Computed values

When TaCl5-adsorbed hydroxylated m-HfO2 (001) surface, 7.6 bridging OH groups/nm² (coverage 0.95 per nm², intact) is calculated with HSE06-D3//r2SCAN+rVV10 (remark: not checked against measurements), the adsorbate binding energy Eb (more negative = stronger binding) is -2.58 eV.